Computed values

compound & symmetry & theory & result \\
\hline
Hf3VTe2 & C2/m & r2SCAN+rVV10 & mass density 10.34 g cm⁻³; signed distance to the hull of all other phases (positive above) 133 meV per atom; E$_{coh}$ 5.46 eV atom⁻¹; electronic density of states at the Fermi level N(E$_{F}$) 0.38 per eV per atom \\
VWO$_{5}$ & P4/nmm & PBE & mass density 4.86 g cm⁻³; signed distance to the hull of all other phases (positive above) 14 meV per atom; E$_{coh}$ 6.44 eV atom⁻¹ \\